First-principles data

(101) surface of α-cristobalite SiO$_2$ with 4.9 Si–H bonds per nm², reaction Si-H* + Hf(MeCp)2Me(OMe) → Si-OMe* + HfH(MeCp)2Me (Hf(MeCp)2Me(OMe) = methoxo(methyl)bis(methylcyclopentadienyl)hafnium), 1.63 nm² periodic slab, gas held at 10 Pa by transition-state theory on optB88-vdW//r²SCAN+rVV10 (remark: r2SCAN+rVV10 missed its lab check on sticking probabilities; a lower path may exist) → log10(net TOF / s⁻¹) at 150 °C, without competing reactions -9.9, log10(net TOF / s⁻¹) at 250 °C, without competing reactions -8.9, log10(net TOF / s⁻¹) at 350 °C, without competing reactions -8.1, log10(net TOF / s⁻¹) at 450 °C, without competing reactions -7.6
clean Ru(0001) surface, reaction [C12H28NSi]* + HfCl4 → Cl* + [C12H28NSi]HfCl3* at a full inhibitor layer of (dimethylamino)dimethyl(octyl)silane (bound by SiMe2(nOct)(NMe2) → SiC12H28N* + ½ H2; 1.9 per nm²), 1.57 nm² periodic slab, gas held at 10 Pa by transition-state theory on rev-vdW-DF2//r²SCAN+rVV10 (remark: not checked against measurements; an unconfirmed saddle; the product can fall back, so it assumes a further step that takes 1 s; with estimated vibrations) → log10(net TOF / s⁻¹) at 150 °C, without competing reactions -17.2, log10(net TOF / s⁻¹) at 250 °C, without competing reactions -16.5, log10(net TOF / s⁻¹) at 350 °C, without competing reactions -16.1
a-HfO$_2$ with an OH site density of 6.7 sites/nm², reaction [C6H5N]H* + Y(MeCp)3 → [C6H5N]Y(MeCp)2* + MeCpH (Y(MeCp)3 = tris(methylcyclopentadienyl)yttrium) at a full inhibitor layer of aniline (bound by aniline + OH* → C6H6N* + H2O; 4.2 per nm²), less one molecule per cell,, 1.19 nm² periodic slab, gas held at 10 Pa by transition-state theory on HSE06-D3(BJ)//r²SCAN+rVV10 (remark: not checked against measurements; an unconfirmed saddle; one patch of a glass that a learned potential made; the separated products may be too high; with estimated vibrations) → log10(net TOF / s⁻¹) at 150 °C, without competing reactions -20.1, log10(net TOF / s⁻¹) at 250 °C, without competing reactions -16.9, log10(net TOF / s⁻¹) at 350 °C, without competing reactions -14.7
clean Cu(100) surface, reaction Hf(NMe2)4 → Hf(NMe2)3* + NMe2* (Hf(NMe2)4 = tetrakis(dimethylamido)hafnium) at a full inhibitor layer of butanethiol (bound by BuSH → C4H9S* + ½ H2; 5.9 per nm²), less one molecule per cell,, 1.01 nm² periodic slab, gas held at 10 Pa by transition-state theory on r²SCAN+rVV10 (remark: not checked against measurements; a surface atom is drawn up, over an unknown barrier; from a constrained structure, not a true saddle; its electronic state is in doubt; the final products' energy is unknown; the reference layer relaxed to a lower form; with estimated vibrations) → log10(net TOF / s⁻¹) at 150 °C, without competing reactions -51.8, log10(net TOF / s⁻¹) at 250 °C, without competing reactions -43.0, log10(net TOF / s⁻¹) at 350 °C, without competing reactions -36.9